At the HSE06@PBE level, BiSbSeTe2 [P21/m, monoclinic] shows a computed bandgap of 0.43 eV.
According to WC, a (100) surface slab of NbMnGe4 (approximately 8 Å in thickness, {001}-oriented in the parent tetragonal frame, lead in place of the outermost germanium) has a net magnetization of 0.36 μB/atom.
According to DFT (PBE), Bi at the Te position (Bi_{Te}) in WMoS3Te [P3m1, trigonal] (site fraction 1/4) (remark: doubtful: it includes the strain energy of another functional's geometry) has a substitution energy E_sub of 1.20 eV.
At the DFT-LDA level, a neutral C vacancy (Va_{C}) (site 1 of 2) in C [C2/m, monoclinic] (supercell of 36 atoms) (remark: doubtful: the moment doesn't fit the electron count, so bands are partly filled on this k-mesh) shows a net spin magnetisation per cell of 0.930 Bohr magnetons and a maximum site-projected spin moment of 0.091 Bohr magnetons.
According to rSCAN, Pb substituting for Ga (next to 1 As and 3 P) in Ga2AlP2As [P3m1] (1 in 8) (remark: doubtful: the moment doesn't fit the electron count, so bands are partly filled on this k-mesh) has a net spin magnetisation per cell of 0.557 Bohr magnetons and a maximum site-projected spin moment of 0.062 Bohr magnetons.
At the DFT (PBEsol) level, Pt substituting for Pd (next to 3 Li, 1 Na and 8 Pd) in NaLiPd6 [C2/m] (under +2% of biaxial strain in the (001) plane ({101} on the underlying tetragonal axes), 8.33% Pt) shows a density of states N(E) averaged over approximately E_F ± 0.4 eV of 0.981 states/eV per atom.
According to DFT (PBEsol), a neutral vacant C site (Va_{C}) (next to 2 Ge and 1 Sn) in a sheet of SnGeC2 (supercell of 32 atoms) has an ionisation energy of 4.36 eV.
According to RPBE, Sc2InGaO6 [R3, rhombohedral] (remark: doubtful) has a m_h* (harmonic average over directions) of 2.062 m_0.